Calculated properties

formula & symmetry & case & functional & result \\
\hline
Co3Al2Si & P4/mmm & collinear AFM, moments changing sign from one (110) plane to the next & PBEsol+SOC & DOS near EF (about ±0.4 eV) 0.609 states/eV per atom; largest local spin magnetic moment μ_spin 0.000 Bohr magnetons; energy relative to the ferromagnetically initialized state 10.22 meV per Co atom \\
CrAu2Ni & I-4m2 & -3.6% [110] uniaxial strain & PBEsol & strain averaged over the two transverse directions 1.052 % \\
Fe4IrIn5 & P4/mmm & - & r2SCAN & theoretical energy band gap 0.00 eV \\
Zr2Ta5 & I4/mmm & - & EAM (force field) & elastic stiffness c44 76.12 GPa; Poisson's ratio (Voigt–Reuss–Hill average) 0.346; longitudinal sound speed in the polycrystalline material 4.209 km s⁻¹; transverse wave speed cT in a polycrystalline solid 2.041 km s⁻¹; θD from the mean sound velocity 254.8 K \\
HfTiSnS6 & R3 & - & r2SCAN+D3(BJ) & atomic volume 21.6 Å³/atom \\
Al4ZrNbO10 & Amm2 & - & PBEsol & DOS near EF (about ±0.4 eV) 0.279 states/eV per atom \\
CoPt4Ge3 & I4/mmm & lattice parameters set to CoPt4Cu3 values & PBEsol+DMFT & largest long-lived d-shell local moment in the paramagnetic state 0.572 Bohr magnetons; largest instantaneous d-shell magnetic moment 1.488 Bohr magnetons; ratio of the quasiparticle effective mass to the band mass 1.270 \\
Mg4La4N4SO3 & Cm & biaxial ε∥ = +3%, (001) plane & r2SCAN & ΔE vs. the undeformed cell 8.911 meV per atom; mean in-plane stress σ∥ (positive = tensile) 2.789 GPa \\
Co4Pt5Cu & P4/mmm & biaxial ε∥ = +1%, (001) plane & LDA & atomic volume 12.8 Å³/atom \\
AgHF2 & P6_3/mmc & biaxial ε∥ = +0.8%, (0001) plane & r2SCAN & atomic volume 14.0 Å³/atom \\
Sc2S2Se & R-3m & - & rev-vdW-DF2 & electron effective mass 0.77 m0 \\
Mn5Ta & P-62m & - & WC & DOS near EF (about ±0.2 eV) 1.087 states/eV per atom; spin polarisation in the vicinity of the Fermi level -21.44 %; largest local spin magnetic moment μ_spin 3.298 Bohr magnetons \\